{"compound": "Cr2LiK3O8", "space_group": "P-3m1", "method": "PBEsol", "formation energy [eV per atom]": -2.07}